First-principles data

Formula & Symmetry & Functional & E_f [eV atom⁻¹] \\
\hline
Rh2CuGa & #225 & RPA@r²SCAN & -0.41 \\